Computed values

We ran r²SCAN on Na replacing B (NaB) in BN (boron nitride) [F-43m, no. 216] (in the q = -2 charge state) and found that its distance of the sodium atom from its nominal lattice position is 0.00 Å.
When Na replacing Zn (NaZn) in wurtzite zinc oxide (in the q = -1 charge state) is calculated with r²SCAN, the distance of the sodium atom from its nominal lattice position is 0.00 Å.